r2SCAN gives an extra Ni atom in organosilicate glass (SiCOH), CH₂ bridge fraction 25% (defect charge 0, energetically preferred site of each cell, arithmetic mean over cells) (remark: not checked against measurements; the glass is a bond-switching model) a solution energy referenced to bulk Ni of 2.82 eV and an E_sol (ref. free Ni atom) of -1.77 eV.